First-principles data

| Compound | Space group | System | Functional | Result |
|---|---|---|---|---|
| rhombohedral Zn2ZrSiO6 | No. 146 | - | GGA-PBEsol | mean electron mass 0.39 m_e |
| tetragonal Sr2Ca2V3O10 | No. 139 | - | PBE+U | energy of formation -2.93 eV/atom |
| t-HfO2 | - | -2.4% (100) biaxial strain | GGA-PBEsol | mean electron mass 0.76 m_e |
| monoclinic Bi2TaSbO8 | No. 8 | -0.75% (010) biaxial strain | GGA-PBEsol | lattice constant a 14.86 Å; lattice constant b 3.943 Å; lattice constant c 5.495 Å; density 8.757 g/cm³; mean distance to the nearest neighbour 2.011 Å; shortest distance from O to its first shell of neighbours 1.891 Å |
| Ge3Si11 | R3m | +1% uniaxial strain along [0001] | PBE0 | calculated smallest direct gap 2.489 eV |
| CuCdSe2 | R3m | - | r2SCAN meta-GGA | density 5.730 g/cm³; mean distance to the nearest neighbour 2.455 Å; lattice constant a 4.055 Å; lattice constant c 20.38 Å; mean distance from the Cd site to its 4 nearest neighbours 2.613 Å |
| CoPtSi4 | P4/mmm | - | GGA-PBE | volume 14.5 Å³/atom |
| NbMoC2 | P4/mmm | - | GGA-PBEsol | elastic Debye temperature 738.4 K |